Simulation summary

NH adlayer on Si-terminated TaSi2(10-12), 1.53 nm² cell | RPBE//rev-vdW-DF2 (remark: not checked against measurements; the surface itself rearranges) | adlayer formation energy per adsorbate at 2.0/nm², with gaseous NH3 and H2 as reference states: -0.50 eV | adlayer formation energy per adsorbate at 3.9/nm², with gaseous NH3 and H2 as reference states: -0.39 eV | adlayer formation energy per adsorbate at 5.9/nm², with gaseous NH3 and H2 as reference states: -0.28 eV | adlayer formation energy per adsorbate at 9.8/nm², with gaseous NH3 and H2 as reference states: -0.11 eV | adlayer formation energy per adsorbate at 11.8/nm², with gaseous NH3 and H2 as reference states: -0.08 eV | adlayer formation energy per adsorbate at 13.8/nm², with gaseous NH3 and H2 as reference states: 0.00 eV
HF attack in water that cleaves the Si–O bond of Si(OH)3-OAs(OH)2 (a molecular model of arsenic-doped oxide), 3 further explicit waters, etchant at 1 mol/L, associative path | PBE0-D3(BJ)/SMD//B3LYP-D4 (remark: this method missed its lab check) | Gibbs free energy barrier at 25 °C (largest rise from the reactants or any preceding minimum): 48.9 kJ mol⁻¹ | per-bond log10 TST rate (rate in s⁻¹) for 1 M etchant at T = 25 °C: 4.2
Ir (fcc) sigma-9 (221)[1-10] symmetric tilt boundary containing N, one solute atom per 0.89 nm² | RPBE (remark: only its sign in r2SCAN was checked against measurements) | Rice-Wang embrittlement energy per solute atom, signed negative for embrittlers and positive for cohesion enhancers, solute at its lowest-energy site on either fracture surface: -2.40 eV
gas-phase reaction GeMe(OMe)3 → Ge(OMe)3 + Me | a collision-limit estimate on r2SCAN-D4//PBE0-D3(BJ) (remark: not checked against measurements) | upper-limit estimate of log10(k∞ / s⁻¹) at T = 200 °C: -15.4 | upper-limit estimate of log10(k∞ / s⁻¹) at T = 300 °C: -9.6 | upper-limit estimate of log10(k∞ / s⁻¹) at T = 400 °C: -5.5